Simulation summary

C substituting for O, with H added, near the a-Al₂O₃/a-InGaZn₄O₇ interface, at a depth of 0.3 Å in amorphous Al₂O₃ from interface 1 by DFT (r2SCAN) (remark: one site in one model; includes a wider rearrangement of the stack; not checked against measurements) => E_bind (> 0 if bound) relative to interstitial H 6.9 Å into amorphous InGaZn₄O₇, EF at CBM (a-InGaZn₄O₇) -0.38 eV